First-principles data

| Formula | Symmetry | Method | Result |
|---|---|---|---|
| TaRuN2 | P321 | r2SCAN+SOC | DOS near E<sub>F</sub> (about ±0.4 eV) 0.503 states/eV per atom |
| Pt1 Ta4 | Fmmm, #69 | rev-vdW-DF2 | DOS near E<sub>F</sub> (about ±0.4 eV) 0.999 states/eV per atom |
| Pt1 Te2 | P-3m1, #164 | rVV10 | DOS near E<sub>F</sub> (about ±0.4 eV) 0.421 states/eV per atom; frequency of the highest optical mode at Γ in the computed cell 158.5 1/cm |
| Al2 Co2 Si1 | C2/m, #12 | DFT (PBEsol) | DOS near E<sub>F</sub> (about ±0.4 eV) 0.581 states/eV per atom |